Calculated properties

the transition state of the gas-phase oxygen transfer CuI + N2O → CuOI + N2 (singlet path) was studied in ωB97X-D3(BJ) (remark: spin-contaminated), where its length of the N-O bond being cleaved equals 1.66 Å, its MBO(N–O) for the breaking bond equals 0.42, its forming Cu–O bond length equals 1.82 Å and its Cu–O Mayer bond order (forming bond) equals 0.87.
Within r2SCAN+rVV10, the removal of one surface atom as Ga(g) on GaAs (110) surface, bare before adsorption, with 2.2 × 10¹⁴ O atoms/cm² adsorbed (surface area of 1.35 nm² per cell) (remark: not checked against measurements; a rebuilt layer, which a real surface needn't reach; an upper bound) is found to have a removal energy at the easiest site found, with any ligands taken from the surface of 6.54 eV.
Within binary-encounter-Bethe (BEB) theory on G0W0 levels//ωB97X-D3(BJ), gaseous W(vtms)(CO)4 (name: tetracarbonyl(vinyltrimethylsilane)tungsten) (remark: not checked against measurements) is found to have an electron-impact total ionization cross section (TICS) at 50 eV of 34.6 Å², an electron-impact total ionization cross section (TICS) at 70 eV of 36.8 Å², an electron-impact total ionization cross section (TICS) at 100 eV of 36.0 Å², an electron-impact total ionization cross section (TICS) at 200 eV of 28.9 Å², an electron-impact total ionization cross section (TICS) at 500 eV of 17.2 Å² and an electron-impact total ionization cross section (TICS) at 1000 eV of 10.5 Å².
Si on Ga's site with added H near the interface of Al2O3 on GaN(0001) (6.1 Å from the Al2O3/Ga-face GaN(0001) interface (interface 1), on the GaN side) was studied in HSE (remark: one site in one model), where its total spin magnetization in charge state 0 equals 0.00 μ_B.
The Ca_Ga defect in GaP (gallium(III) phosphide) was studied in r²SCAN, where its d_min(Ca–P), q = 0 equals 2.62 Å, its Δr(Ca) from the lattice site, q = 0 equals 0.70 Å, its d_min(Ca–P), q = -1 equals 2.58 Å and its Δr(Ca) from the lattice site, q = -1 equals 0.21 Å.
a Si dangling bond (backed by two C and one O) near the interface of SiO2 on 3C-SiC(001) (0.8 Å into the 3C-SiC from interface 2) was studied in HSE (remark: one site in one model; shallow levels aren't counted), where its stable charge with the Fermi level at the VBM of 3C-SiC equals 1 e and its stable charge with the Fermi level at the CBM of 3C-SiC equals 0.00 e.
Within r2SCAN on r2SCAN+rVV10 geometries, intact adsorbed ZnEt2 on fluorinated monoclinic HfO2(001), with 7.6 bridging F per nm² (coverage 0.95 per nm²) (remark: one of several forms of this termination; the surface is metastable, as it has a lower form) is found to have a change in vacuum level on adsorption (after minus before) of -0.39 eV.
Within GGA-PBEsol, polar orthorhombic (Pca21) HfO2 with Sn on 6.25% of the cation sites ((111) film at 0% biaxial strain, one quasi-random Hf30Sn2O64 cell, uniform polarization reversal through the tetragonal structure) (remark: not checked against measurements) is found to have a transition-state energy for polarization switching, relative to the initial polar state of 75.8 meV per formula unit, an E_reversed − E_initial (dopants fixed in place) of 0.6 meV per formula unit and a spontaneous polarisation along c, taken as half the switched charge of 52.9 μC/cm².
Within optB86b-vdW on r2SCAN geometries, vacancy-assisted tin migration in TaB2 (tantalum diboride) (P6/mmm) (substitutional on the Ta site, paired with V_Ta) (remark: the same calculation in r2SCAN missed its lab check) is found to have an Ea for diffusion at constant cv of 4.65 eV.
Within HSE, interstitial Ru in 4H-SiC (P63mc) (4H polytype, charge +1, spin 1/2, about Cs symmetry, nucleus: Si with 4 C at 1.88 Å, 3.76 Å from the atom with the most spin) is found to have a Voronoi spin population of the atom of 0.022 electrons, a spin-up minus spin-down s occupation in the atom's PAW sphere of 0.003 electrons, an integrated p spin density inside the atomic PAW sphere of 0.003 electrons and a d contribution to the site's PAW-sphere spin magnetisation of 0.005 electrons.
Within RPBE//r2SCAN+rVV10, the etch step *RuCl3 + *Cl → RuCl4(g) (the Ru is an adatom, and takes Cl from the terrace) on (110) RuAl with 4.0 Cl nm⁻² on its terrace (surface area of 1.00 nm² per cell) (remark: not checked against measurements; its electronic state is in doubt; r2SCAN+rVV10's magnetism here may be an artefact) is found to have an energy barrier of 0.05 eV and a barrier for the reverse step, starting from the adsorbed products of 0.48 eV.
Within r²SCAN, F migration by the interstitial mechanism in Ta4N5 (I4/m) (on the way F takes a site of N and pushes that atom out, at the highest saddle for diffusion along [001], F next to 2 Ta and 2 N) is found to have a d_min(F-Ta) of 1.91 Å, a d_min(F-N) of 1.93 Å, a distance from F to the nearest ideal N lattice site of 1.25 Å and a jump length λ of the fluorine atom of 3.10 Å.
A Ga atom (bonded to 3 C, and to N of the surface) of intact adsorbed GaMe3 on AlN (10-10) face with all top aluminum sites singly occupied by NH2 and all top nitrogen sites singly occupied by hydrogen (coverage 1.08 × 10¹⁴ cm⁻²) was studied in HSE06 ΔSCF on r2SCAN+rVV10 geometries (remark: its lab check passed, but had no case like this; its calibration, in a metal, may not carry over), where its Ga 2p3/2 core-level binding energy (CLBE, from the surface's pre-adsorption vacuum level, aligned to one measured peak) equals 1120.22 eV.
Within RPBE//rev-vdW-DF2, the reaction Rh(hfac)(CO)2* → Rh(CF3C(O)CC(CF3)O)(CO)2* + H* on Rh(211) precovered with 11.2 B per nm² (1.78 nm² cell, hfac: hexafluoroacetylacetonate) (remark: the surface itself rearranges; it binds differently on the clean surface) is found to have a transition-state energy relative to that on the clean surface, both referenced to the gas phase of 0.73 eV.
Within RPBE//rev-vdW-DF2, the reaction AlH3(N(CH3)3)* → AlH3* + N(CH3)3* on Al/Sc-terminated Al3Sc(111) precovered with 2.5 acac per nm² (2.03 nm² cell, acac: acetylacetonate) (remark: the barrier may be too high, as the path starts above the reactants' lowest state; the clean surface's cell may differ in width) is found to have a transition-state energy relative to that on the clean surface, both referenced to the gas phase of 1.28 eV.
Within r²SCAN, Lu-substituted polar orthorhombic HfO2 with Lu on 6.25% of cation sites and 1.56% of the O sites vacant to compensate it ((001) thin film under +2% biaxial strain, one quasirandom Hf30Lu2O63 supercell) (remark: not checked against measurements) is found to have a ⟨ε^S⟩, static relative permittivity of 24.1, an out-of-plane static relative permittivity of the film, strain-clamped of 24.8, a mean high-frequency relative permittivity of 4.63, a static dielectric tensor component ε11 at fixed strain, with 1 along the long axis a of 20.2, an ε22(0), electronic plus ionic, at fixed strain of 27.2 and a static dielectric constant parallel to the polarization axis c at constant strain of 24.8.
Within HISS, the Cr_Ti defect in rutile titania (M_tot = 2 μ_B at q = 0, M_tot = 3 μ_B at q = -1) (remark: depends on the cell's size; such values missed their lab check) is found to have a vertical optical emission energy, conduction band to defect, charge 0 before capture of 1.80 eV and a vertical photoionization energy for electron emission from charge state -1 of 4.08 eV.
Within PBE0-D3(BJ)//ωB97X-D3(BJ), the gas-phase ligand exchange Pt(CH3)F5 + Al(CH3)3 → Pt(CH3)2F4 + Al(CH3)2F (remark: not checked against measurements; a species has a lower, rearranged form; strong spin-orbit coupling is left out; a species is a high-lying triplet, not what would really form) is found to have an enthalpy of reaction at 298 K of -376.2 kJ/mol.
The (W_Hf–Al_Hf) defect complex in HfZrO4 (HZO) (Pc) (polar orthorhombic phase, Hf and Zr in alternate (001) planes, charge -2, spin 3/2, about C1 symmetry, nucleus: O with 1 Al at 1.87 Å and 2 Zr at 2.01 to 2.15 Å, 3.06 Å from the atom with the most spin) was studied in PBEsol on HSE06 geometries, where its Fermi contact hyperfine coupling a_iso of ¹⁷O equals -4.36 MHz, its anisotropic ¹⁷O hyperfine coupling constant b (A∥ = a + 2b) equals -1.32 MHz, its ¹⁷O NQCC equals -1.07 MHz and its Voronoi spin population of the atom equals 0.039 electrons.
Within r2SCAN+rVV10, a free-standing (-111) slab of monoclinic (P21/c) ZrO2 with 6 cation layers (1 substitutional Be (Zr site, second cation layer) and 1 V_O per 44 Å² supercell, clean slab) (remark: not checked against measurements; includes a lasting rearrangement of the host; includes a move of the O vacancy to the surface) is found to have a mean change on doping in the bond vectors of cation layer 1, counted from the face near the dopants of 0.91 Å, a mean change on doping in the bond vectors of cation layer 2, counted from the face near the dopants of 0.53 Å, a mean change on doping in the bond vectors of cation layer 3, counted from the face near the dopants of 0.15 Å, a mean change on doping in the bond vectors of cation layer 4, counted from the face near the dopants of 0.07 Å, a mean change on doping in the bond vectors of cation layer 5, counted from the face near the dopants of 0.03 Å and a mean change on doping in the bond vectors of cation layer 6, counted from the face near the dopants of 0.02 Å.
O interstitial (O_i) near the interface, o-HfO2(100) on a-SiO2 (5.6 Å into the orthorhombic HfO2 from interface 2, bonded to 3 Hf + 1 O at charge 0, bonded to 3 Hf at charge -2) was studied in TASK (remark: one site in one model; shallow levels aren't counted), where its thermodynamically stable charge state at EF = E_VBM of orthorhombic HfO2 equals 0.00 e and its stable charge state (EF at CBM of orthorhombic HfO2) equals -2 e.
a single H atom adsorbed on Au(100) was studied in transition-state theory on RPBE with r2SCAN+rVV10's prefactor (remark: the same calculation in r2SCAN+rVV10 missed its lab check on barriers), where its adatom hop rate per path along the easy diffusion direction at 25 °C equals 3.5e+09 s⁻¹, its adatom hop rate per path along the easy diffusion direction at 100 °C equals 1.9e+10 s⁻¹, its adatom hop rate per path along the easy diffusion direction at 250 °C equals 1.4e+11 s⁻¹ and its adatom hop rate per path along the easy diffusion direction at 400 °C equals 4.5e+11 s⁻¹.
An O atom (bonded to 2 In and 1 Ga; 3.35 Å from the defect) at an O vacancy with one H 2.0 Å away (charge -1; as H on metal; the missing O was bonded to 1 In and 2 Ga; the metals nearest to the vacant site are Ga at 1.5 Å, In at 1.6 Å, Ga at 2.3 Å, Ga at 3.3 Å and Zn at 3.6 Å) in amorphous In-Ga-Zn oxide (In:Ga:Zn = 1:4:1) was studied in HSE06 on r2SCAN geometries (remark: such values missed their lab check; a learned potential made the glass; metals trap two of the electrons, and in HSE06 such forms are almost never as stable as charge +1), where its ¹⁷O NMR quadrupolar coupling parameter C_Q equals 5.86 MHz.
Within r²SCAN, the (H_i–v_Si) defect complex in low quartz (silicon dioxide) (M_tot = 2 μ_B at q = +1, M_tot = 1 μ_B at q = 0) (remark: such energies were too low in their lab check) is found to have a vertical optical emission energy, conduction band to defect, charge +1 before capture of 1.09 eV and a vertical optical ionization energy, hole to the valence band, initial charge state +1 of 5.52 eV.